| crystal | case | functional | remark | E$_{z}$ in the film (+z along the out-of-plane polarization) [MV/cm] |
|---|---|---|---|---|
| a shorted capacitor of polar (Pca21) HfO2 (111) between Si-ended NiSi2(111) electrodes | 6 cation planes thick, fluorite-type NiSi2 strained to fit the film, abrupt single-domain model, polarization counted from cubic fluorite | RPBE on r2SCAN+rVV10 geometries | not checked against measurements; the electrode is strained by up to 6.5% | 3.0 |
| orthorhombic (Pca2_1) Hf$_{0.5}$Zr$_{0.5}$O$_{2}$(001) ferroelectric capacitor with Mo(110) electrodes at zero bias | 8 cation planes thick, ordered alloy, bcc Mo strained to fit the film, abrupt single-domain model, polarization counted from cubic fluorite, with 1 O added for each outermost cation at its top interface, polarized away from the top interface | PBEsol on r2SCAN+rVV10 geometries | not checked against measurements | -2.6 |
| Cu(111)/w-Al$_{0.75}$Sc$_{0.25}$N(0001)/Cu(111) capacitor in short circuit | 8 cation planes thick, ordered alloy with zigzag chains of the rarer cation, fcc Cu strained to fit the film, abrupt single-domain model | RPBE on r2SCAN+rVV10 geometries | not checked against measurements | 0.4 |
| a shorted capacitor of tetragonal (P4mm) PbTiO3 (001) between Pt(001) electrodes | 17 cation planes thick, ending in TiO2, fcc Pt strained to fit the film, abrupt single-domain model | LDA on r2SCAN+rVV10 geometries | not checked against measurements; a band edge may be pinned at the Fermi level | -1.5 |
| Al(111)/w-Al$_{0.67}$Sc$_{0.33}$N(0001)/Al(111) capacitor in short circuit | 8 cation planes thick, ordered alloy with zigzag chains of the rarer cation, fcc Al strained to fit the film, abrupt single-domain model, with 1/3 F added for each outermost cation at its top interface, polarized toward the top interface | TASK on r2SCAN+rVV10 geometries | not checked against measurements; an electrode reconstructed | -0.3 |
| TiN/Al$_{0.67}$Sc$_{0.33}$N/TiN stack in short circuit ((0001)-oriented wurtzite film, Ti-terminated (111) electrodes) | 8 cation planes thick, ordered alloy with zigzag chains of the rarer cation, rock-salt TiN strained to fit the film, abrupt single-domain model, with 2/3 N added for each outermost cation at its top interface, polarized toward the top interface | TASK on r2SCAN+rVV10 geometries | not checked against measurements; the electrode is strained by up to 5.6% | 7.3 |
| tetragonal-phase (P4mm) PbTiO$_{3}$(001) with RuO$_{2}$-terminated SrRuO$_{3}$(001) top and bottom contacts shorted together | 17 cation planes thick, ending in PbO, cubic perovskite SrRuO3 strained to fit the film, abrupt single-domain model, with Ba in place of all the outermost cations at its top interface, polarized toward the top interface | r2SCAN+rVV10 | not checked against measurements; carriers spilled into the film in r2SCAN+rVV10, so barriers and fields reflect a pinned band edge, not the interface | -4.4 |
| slab of Pca2_1 ZrO$_{2}$(111) in contact on both sides with the N face of short-circuited VN(111) electrodes | 6 cation planes thick, rock-salt VN strained to fit the film, abrupt single-domain model, polarization counted from cubic fluorite | PBEsol on r2SCAN+rVV10 geometries | not checked against measurements; the electrode is strained by up to 6.5%; an electrode reconstructed | 2.2 |